Computed values

| Compound | Space group | System | Theory | Result |
|---|---|---|---|---|
| V7Ga8ZnO24 | P-3m1 | - | HSE06 hybrid DFT | volume 10 Å³ per atom |
| Lu2Fe3Al | R-3m | (02-21) surface | r2SCAN meta-GGA | work function 3.7 eV |
| Y2Br3 | C2/m | - | G0W0@r²SCAN | calculated band gap by G0W0 1.37 eV |
| TaCu3TeS3 | R3m | - | HSE06 hybrid DFT | volume 23 Å³ per atom |
| WC-type HfS | P-6m2 | (10-11) surface | r²SCAN+rVV10 | surface energy 2.0 J/m² |
| (023) pseudobrookite Ti2CoO5 surface | - | - | the study of adsorption in HSE06+D4 (starting from r²SCAN's structures) | adsorption energy of H2O by HSE06+D4 -0.71 eV; adsorption energy of NH3 by HSE06+D4 -1.01 eV; adsorption energy of H2O less that of NH3 by HSE06+D4 0.30 eV |
| (120) WSr3N4 surface | Pmn2_1 | - | r2SCAN meta-GGA | surface energy 0.8 J/m² |
| Ag2ZrSi2 | I4/mmm | - | r2SCAN meta-GGA | density 7.09 g/cm³; energy above competing phases 225 meV/atom; cohesive energy 4.32 eV/atom; states at Fermi level 0.31 per eV per atom |